| Crystal | Symmetry | System | Functional | Energy relative to the unstrained cell [meV/atom] | Mean in-plane stress, positive in tension [GPa] |
|---|---|---|---|---|---|
| ordered Si₀.₅Ge₀.₅ | P2₁/m | (001) plane strained biaxially by +2.4% | PBE | 13.32 | 3.893 |